| Compound | Space group | Case | Theory | Ionization energy [eV] |
|---|---|---|---|---|
| tetragonal potassium borohydride | P4_2/nmc | (001) slab, 6.5 Å thick film | HSE06 | 7.6 |
| TlHfS2F | P21/m | (010) surface, 7.3 Å film | HLE16 | 7.2 |